| Formula | Space group | System | Functional | Remark | Result |
|---|---|---|---|---|---|
| hexagonal W4GeC2As | P-6m2 | - | MACE-MPA-0 (machine-learned potential) | - | elastic constant C44 84.47 GPa; Poisson's ratio (Hill average) 0.329; longitudinal speed of sound in a polycrystal 4.862 km/s; transverse speed of sound in a polycrystal 2.455 km/s; elastic Debye temperature 348.2 K |
| SrSn2Sb2 | R-3m | - | MACE-MPA-0 (machine-learned potential) | - | elastic constant C44 24.66 GPa; Poisson's ratio (Hill average) 0.296; longitudinal speed of sound in a polycrystal 3.251 km/s; transverse speed of sound in a polycrystal 1.751 km/s; elastic Debye temperature 181.3 K |
| trigonal Hf3ScC2Se2 | P3m1 | - | MACE-MPA-0 (machine-learned potential) | - | elastic constant C44 99.92 GPa; Poisson's ratio (Hill average) 0.240; longitudinal speed of sound in a polycrystal 5.414 km/s; transverse speed of sound in a polycrystal 3.166 km/s; elastic Debye temperature 414.5 K |
| tetragonal Ni3Pt4Mo | I4/mmm | - | EAM (force field) | - | elastic constant C44 87.33 GPa; Poisson's ratio (Hill average) 0.384; longitudinal speed of sound in a polycrystal 4.120 km/s; transverse speed of sound in a polycrystal 1.788 km/s; elastic Debye temperature 253.3 K |
| tetragonal PdCo2Fe | P4/mmm | - | EAM (force field) | - | elastic constant C44 87.32 GPa; Poisson's ratio (Hill average) 0.353; longitudinal speed of sound in a polycrystal 5.031 km/s; transverse speed of sound in a polycrystal 2.399 km/s; elastic Debye temperature 347.4 K |
| tetragonal Ru3V2Y | P4/mmm | - | MACE-MPA-0 (machine-learned potential) | - | elastic constant C44 51.02 GPa; Poisson's ratio (Hill average) 0.331; longitudinal speed of sound in a polycrystal 5.468 km/s; transverse speed of sound in a polycrystal 2.749 km/s; elastic Debye temperature 365.8 K |
| hexagonal Fe2LaGe | P63/mmc | - | PET-OMat-S (machine-learned potential) | - | elastic constant C44 17.48 GPa; Poisson's ratio (Hill average) 0.334; longitudinal speed of sound in a polycrystal 4.423 km/s; transverse speed of sound in a polycrystal 2.208 km/s; elastic Debye temperature 274.8 K |
| rhombohedral Cu3Ni3Ti2 | R32 | - | EAM (force field) | - | elastic constant C44 42.11 GPa; Poisson's ratio (Hill average) 0.417; longitudinal speed of sound in a polycrystal 4.247 km/s; transverse speed of sound in a polycrystal 1.605 km/s; elastic Debye temperature 229.5 K |
| In2Al4As5Bi | P3m1 | - | SOGGA | - | elastic constant C44 23.35 GPa; Poisson's ratio (Hill average) 0.301; longitudinal speed of sound in a polycrystal 4.455 km/s; transverse speed of sound in a polycrystal 2.376 km/s; elastic Debye temperature 267.5 K |
| rhombohedral Al5GaInP7 | R3m | - | PET-OMat-S (machine-learned potential) | - | elastic constant C44 39.49 GPa; Poisson's ratio (Hill average) 0.259; Vickers hardness (empirical estimate) 6.738 GPa; longitudinal speed of sound in a polycrystal 6.826 km/s; transverse speed of sound in a polycrystal 3.893 km/s; elastic Debye temperature 462.5 K |
| Cd2HgTe3 | P3m1 | - | PET-OMAD-S (machine-learned potential) | - | elastic constant C44 10.24 GPa; Poisson's ratio (Hill average) 0.363; longitudinal speed of sound in a polycrystal 2.930 km/s; transverse speed of sound in a polycrystal 1.358 km/s; elastic Debye temperature 140.0 K |
| tetragonal In2Au4La | I4/mmm | - | PET-MAD-S 1.6 (machine-learned potential) | - | elastic constant C44 13.26 GPa; Poisson's ratio (Hill average) 0.393; longitudinal speed of sound in a polycrystal 3.010 km/s; transverse speed of sound in a polycrystal 1.263 km/s; elastic Debye temperature 153.8 K |
| Rb2RuF6 | P-3m1 | - | CHGNet 0.3.0 (machine-learned potential) | - | elastic constant C44 11.28 GPa; Poisson's ratio (Hill average) 0.307; longitudinal speed of sound in a polycrystal 3.053 km/s; transverse speed of sound in a polycrystal 1.611 km/s; elastic Debye temperature 207.3 K |
| tetragonal titanium tritelluride | P4/mmm | with the lattice vectors of SnTe3 | MACE-MPA-0 (machine-learned potential) | - | elastic constant C44 8.26 GPa; Poisson's ratio (Hill average) 0.322; longitudinal speed of sound in a polycrystal 2.846 km/s; transverse speed of sound in a polycrystal 1.458 km/s; elastic Debye temperature 152.2 K |
| Sr3Sc4O9 | R3 | - | MACE-MPA-0 (machine-learned potential) | - | elastic constant C44 44.80 GPa; Poisson's ratio (Hill average) 0.282; longitudinal speed of sound in a polycrystal 6.953 km/s; transverse speed of sound in a polycrystal 3.833 km/s; elastic Debye temperature 526.5 K |
| tetragonal Ni6CuW | P4/mmm | - | EAM (force field) | - | elastic constant C44 126.6 GPa; Poisson's ratio (Hill average) 0.359; longitudinal speed of sound in a polycrystal 4.894 km/s; transverse speed of sound in a polycrystal 2.292 km/s; elastic Debye temperature 341.3 K |
| tetragonal CuPdSrGe2 | I-4m2 | - | MACE-MPA-0 (machine-learned potential) | - | elastic constant C44 33.40 GPa; Poisson's ratio (Hill average) 0.313; longitudinal speed of sound in a polycrystal 3.974 km/s; transverse speed of sound in a polycrystal 2.074 km/s; elastic Debye temperature 255.3 K |
| trigonal Al2In4P3As3 | P3m1 | - | PET-MAD-S 1.6 (machine-learned potential) | - | elastic constant C44 26.85 GPa; Poisson's ratio (Hill average) 0.288; Vickers hardness (empirical estimate) 4.835 GPa; longitudinal speed of sound in a polycrystal 4.856 km/s; transverse speed of sound in a polycrystal 2.649 km/s; elastic Debye temperature 300.0 K |
| tetragonal AlPdFe2C | P4/mmm | - | PET-OMat-S (machine-learned potential) | - | elastic constant C44 35.78 GPa; Poisson's ratio (Hill average) 0.319; longitudinal speed of sound in a polycrystal 5.981 km/s; transverse speed of sound in a polycrystal 3.083 km/s; elastic Debye temperature 451.8 K |
| trigonal Cd2HgS2Te | P3m1 | - | Stillinger-Weber (force field) | - | elastic constant C44 24.17 GPa; Poisson's ratio (Hill average) 0.294; longitudinal speed of sound in a polycrystal 3.762 km/s; transverse speed of sound in a polycrystal 2.031 km/s; elastic Debye temperature 223.5 K |
| LuCuO2 | P63/mmc | - | MACE-MPA-0 (machine-learned potential) | - | elastic constant C44 19.47 GPa; Poisson's ratio (Hill average) 0.351 |
| Mg3CdN2O | P4/mmm | - | DFT-PBEsol | - | elastic constant C44 43.16 GPa; Poisson's ratio (Hill average) 0.282; longitudinal speed of sound in a polycrystal 6.576 km/s; transverse speed of sound in a polycrystal 3.626 km/s; elastic Debye temperature 528.8 K |
| trigonal ZrTaBSn | P3m1 | - | PET-MAD-S 1.6 (machine-learned potential) | - | elastic constant C44 105.3 GPa; Poisson's ratio (Hill average) 0.225; longitudinal speed of sound in a polycrystal 4.926 km/s; transverse speed of sound in a polycrystal 2.933 km/s; elastic Debye temperature 371.0 K |
| tetragonal AlPt2Ti | P4/mmm | with the lattice vectors of TiCu2Al | EAM (force field) | doubtful: it relaxed to a cell whose proportions differ from the given one's by over 8% | elastic constant C44 93.20 GPa; Poisson's ratio (Hill average) 0.393; longitudinal speed of sound in a polycrystal 4.767 km/s; transverse speed of sound in a polycrystal 2.000 km/s; elastic Debye temperature 275.1 K |
| tetragonal MoCrV2 | P4/mmm | - | HISS | - | elastic constant C44 -148.8 GPa |
| rhombohedral CoSr2Ge | R3m | - | MACE-MPA-0 (machine-learned potential) | - | elastic constant C44 6.49 GPa; Poisson's ratio (Hill average) 0.324 |
| tetragonal AlCu2Au | P4/mmm | with the lattice vectors of PdCu2Al | EAM (force field) | doubtful: it relaxed to a cell whose proportions differ from the given one's by over 8% | elastic constant C44 56.45 GPa; Poisson's ratio (Hill average) 0.361 |
| tetragonal Cu3Pt4Cr | I4/mmm | - | MACE-MPA-0 (machine-learned potential) | - | elastic constant C44 103.2 GPa; Poisson's ratio (Hill average) 0.317; longitudinal speed of sound in a polycrystal 4.348 km/s; transverse speed of sound in a polycrystal 2.251 km/s; elastic Debye temperature 311.1 K |
| tetragonal Zn4FeHf5 | P4/mmm | - | DFT-PBEsol | - | elastic constant C44 65.05 GPa; Poisson's ratio (Hill average) 0.330; longitudinal speed of sound in a polycrystal 4.111 km/s; transverse speed of sound in a polycrystal 2.072 km/s; elastic Debye temperature 269.8 K |
| tetragonal Al5AgTi4 | P4/mmm | - | EAM (force field) | - | elastic constant C44 26.88 GPa; Poisson's ratio (Hill average) 0.360; longitudinal speed of sound in a polycrystal 4.952 km/s; transverse speed of sound in a polycrystal 2.317 km/s; elastic Debye temperature 300.0 K |
| tetragonal MoRuNb2 | P4/mmm | - | DFT (r2SCAN) | doubtful: differences from other cells or methods may come from unequal k-meshes, smearings or other settings | elastic constant C44 78.93 GPa |
| trigonal ZnHgCd4S6 | P3m1 | with the lattice vectors of Cd4HgZnSe6 | Stillinger-Weber (force field) | - | elastic constant C44 29.64 GPa; Poisson's ratio (Hill average) 0.213; longitudinal speed of sound in a polycrystal 4.412 km/s; transverse speed of sound in a polycrystal 2.664 km/s; elastic Debye temperature 292.9 K |